{"formula": "Rb3TaS4", "sg": "I-43m", "case": "on the lattice of Rb3TaSe4", "xc": "HSE06", "electron effective mass [m_e]": 0.87}
{"formula": "CaNaAuGeS4", "sg": "C2", "xc": "PBEsol", "remark": "doubtful", "electron effective mass [m_e]": 0.59}
{"formula": "Li5PTe", "sg": "P4/mmm", "case": "on the lattice of Li5PSe", "xc": "OFR2", "electron effective mass [m_e]": 0.45}
{"formula": "RbYO2", "sg": "R-3m", "case": "+3.38% shear strain between [11-20] and [1-100]", "xc": "PBEsol", "electron effective mass [m_e]": 0.58}
{"formula": "high-temperature copper(I) cyanide", "case": "on the lattice of AgCN", "xc": "TASK", "electron effective mass [m_e]": 0.75}
{"formula": "Ge3Cl2Br4", "sg": "P-3m1", "xc": "rev-vdW-DF2", "electron effective mass [m_e]": 0.42}
{"formula": "CsRbSn2O3", "sg": "R-3m", "case": "+2.4% shear strain between [1-100] and [0001]", "xc": "r2SCAN-L", "electron effective mass [m_e]": 0.33}
{"formula": "CaIn2SiO6", "sg": "Cc", "xc": "EV93", "electron effective mass [m_e]": 0.39}
{"formula": "C18H18Br2N2O2", "sg": "P-1", "xc": "mTASK", "electron effective mass [m_e]": 3.01}
{"formula": "C4Cl3CoO4Ge", "sg": "R3", "case": "at 2 GPa", "xc": "r2SCAN+D3(BJ)", "electron effective mass [m_e]": 1.92}
{"formula": "germanium carbide (GeC)", "sg": "P3m1", "xc": "HSE06", "electron effective mass [m_e]": 0.44}
{"formula": "InB2Al2P5", "sg": "C2221", "xc": "r2SCAN", "electron effective mass [m_e]": 0.41}
{"formula": "Rb3VTe4", "sg": "I-43m", "xc": "r2SCAN", "electron effective mass [m_e]": 1.02}
{"formula": "Mg2CuScSe4", "sg": "I-4", "case": "at 6 GPa", "xc": "r2SCAN", "remark": "doubtful", "electron effective mass [m_e]": 1.00}
{"formula": "BiO2", "sg": "C2/c", "case": "+1% biaxial strain in the (001) plane", "xc": "r2SCAN", "electron effective mass [m_e]": 0.68}
{"formula": "Bi2Sb2STe5", "sg": "P2/m", "xc": "r2SCAN", "electron effective mass [m_e]": 0.11}